First-principles data

V_Ag[0] in AgTeF6 (#225) (32-atom simulation cell, with respect to the elemental phases) was studied in PET-MAD-S 1.6 (machine-learned potential), where its defect formation enthalpy ΔH_f equals 0.32 eV. A neutral Nb-on-Ta antisite (site 2 of 3) in Ta6NbWC8 (Immm) (32-atom cell, from the pure elements) was studied in r2SCAN (remark: doubtful), where its defect formation enthalpy ΔH_f equals 0.00 eV. A neutral Ag-on-Ga antisite (4-fold site) in Sr2Au4AgGa3 (C222) (30-atom cell, from the pure elements) was studied in HSE06 (remark: doubtful: it includes the strain energy of another functional's geometry), where its defect formation enthalpy ΔH_f equals 0.34 eV. Within HSE06, V_Cu[0] in Ir3Cu (#123) (Cu-rich environment, 32 atoms per supercell) (remark: doubtful: it includes the strain energy of another functional's geometry) is found to have a defect formation enthalpy ΔH_f of 1.99 eV. Within r2SCAN, H_i[0] in IrCo4 (#139) (Co-rich environment, 25 atoms per supercell) (remark: doubtful: it includes the strain energy of another functional's geometry) is found to have a defect formation enthalpy ΔH_f of 0.54 eV. Within r²SCAN-L, H_i[0] in Ca3Ga5 (#11) (Ga-rich environment, 32 atoms per supercell) (remark: doubtful: it includes the strain energy of another functional's geometry) is found to have a defect formation enthalpy ΔH_f of -0.21 eV. Within PBEsol, V_Pd[0] in Cs2PdH2 (#58) (30-atom simulation cell, with respect to the elemental phases) is found to have a defect formation enthalpy ΔH_f of 0.94 eV. A neutral Sc vacancy in ScTaRuIr (F-43m) (32-atom cell, from the pure elements) was studied in OFR2, where its defect formation enthalpy ΔH_f equals 2.10 eV. Within HSE06, Cd_Hg[0] (next to 1 Se and 3 Te) in Cd4Hg2SeTe5 (#156) (36-atom simulation cell, with respect to the elemental phases) is found to have a defect formation enthalpy ΔH_f of -0.71 eV. P_Sb[0] in In3PSb2 (#164) (24-atom simulation cell, with respect to the elemental phases) was studied in PET-OMat-S (machine-learned potential), where its defect formation enthalpy ΔH_f equals 0.16 eV. V_In[0] (site 3 of 4) in In4Al3AsSb6 (#8) (42-atom simulation cell, with respect to the elemental phases) was studied in MACE-MPA-0 (machine-learned potential), where its defect formation enthalpy ΔH_f equals 1.40 eV. V_B[0] (9-fold site) in W3CoB3 (#63) (42-atom simulation cell, with respect to the elemental phases) was studied in HSE06 (remark: doubtful: it includes the strain energy of another functional's geometry), where its defect formation enthalpy ΔH_f equals 1.74 eV. V_In[0] (site 2 of 5) in In5Ga2Te5Se2 (#1) (42-atom simulation cell, with respect to the elemental phases) was studied in r2SCAN (remark: doubtful), where its defect formation enthalpy ΔH_f equals 0.13 eV. V_Si[0] in Nb4AuSiC2 (#187) (32-atom simulation cell, with respect to the elemental phases) was studied in HSE06 (remark: doubtful: it includes the strain energy of another functional's geometry), where its defect formation enthalpy ΔH_f equals 2.00 eV. V_Rh[0] (8-fold site) in Ru2Rh3CoAl6 (#139) (24-atom simulation cell, with respect to the elemental phases) was studied in PBEsol, where its defect formation enthalpy ΔH_f equals 2.73 eV. S_i[0] in Hg2Zn2S3Se (#8) (32-atom simulation cell, with respect to the elemental phases) was studied in r²SCAN+SOC (remark: doubtful: it includes the strain energy of another functional's geometry), where its defect formation enthalpy ΔH_f equals 1.56 eV.